TASK run on TiTa2Co2CuInSn2 [Imm2] finished: calculated energy difference ΔEg between the smallest direct and fundamental band gaps in TASK = 0.06 eV
TASK run on Pt3Ti2Ta2O12 [Pn-3] finished: calculated energy difference ΔEg between the smallest direct and fundamental band gaps in TASK = 0.00 eV